Simulation summary

[DFT-HSE06] tetragonal FeCoHfSi₂ (I4̄m2), neutral antisite Co on the Fe sublattice (CoFe), 25-site supercell, all Δμ = 0 relative to the elemental phases (remark: doubtful: it includes the strain energy of another functional's geometry): defect formation enthalpy ΔHf = -1.04 eV